| Crystal | Symmetry | Method | Remark | ΔHf [eV atom⁻¹] |
|---|---|---|---|---|
| K2PbBi2 | Ibam, No. 72 | SCAN | doubtful: it includes the strain energy of another functional's geometry | -0.28 |
| ZrWO4 | Pc, No. 7 | rSCAN | doubtful: it includes the strain energy of another functional's geometry | -2.76 |
| Ga2SeTeS | Cc, No. 9 | r2SCAN+D4 | doubtful: it includes the strain energy of another functional's geometry | -0.62 |
| Bi2S2Se | R-3m | rev-vdW-DF2 | - | -0.43 |
| TaTiMn4 | F-43m, No. 216 | DFT (r2SCAN) | doubtful | -0.07 |
| ordered Al1.5Ga0.5STe2 | P1, No. 1 | DFT (PBEsol) | - | -0.53 |
| SnPtSe4 | Imma | DFT (r2SCAN) | - | -0.45 |
| Mn5Si | R32 | RPA@PBEsol | doubtful: it includes the strain energy of another functional's geometry | -0.09 |
| K2AuAs | Cmcm, No. 63 | PET-OMAD-S+D3(BJ) (machine-learned potential) | - | -0.48 |
| Al3B2P3As2 | R3m, No. 160 | DFT (r2SCAN) | - | -0.31 |
| Ca2CdSO6 | R-3 | SCAN+rVV10 | - | -2.11 |
| Zr2NbSb | Ama2, No. 40 | DFT-LDA | doubtful: it includes the strain energy of another functional's geometry | -0.36 |